An O atom (neighbours Ga at 1.82 Å (which has 4 O), In at 2.10 Å (5 O), In at 2.45 Å (6 O)) in amorphous InGaZnO4 (cooled at 270 K/ps) (defect-free, quenched sample 4, rearranged to a lower form, 1 eV broadening, energy scale calibrated to ZnO's measured peak) was studied in r2SCAN with half a core hole (remark: not checked against measurements; a learned potential made the glass), where its cross section at the 1st of 3 maxima in the O K-edge NEXAFS spectrum equals 0.79 Mb, its X-ray absorption cross-section σ at the 2nd of 3 O K-edge peaks equals 1.04 Mb and its σ_peak (O K-edge XAS, peak 3 of 3) equals 0.42 Mb.